Calculations on hexagonal MgRbCl3 (space group P63/mmc) with r2SCAN+rVV10 yield a crystal density of 2.85 g/cm3, an energy above the convex hull of competing phases of -10 meV atom⁻¹ and an atomization energy per atom of 3.62 eV atom⁻¹. Experiment gives MgRbCl3 (6H, P63/mmc) a density of 2.77 g/cm³ (single crystal). With r2SCAN, we obtain for trigonal LuYbRbF6 (space group P3m1) a crystal density of 6.30 g/cm3, an energy above the convex hull of competing phases of 75 meV atom⁻¹ and an atomization energy per atom of 5.28 eV atom⁻¹.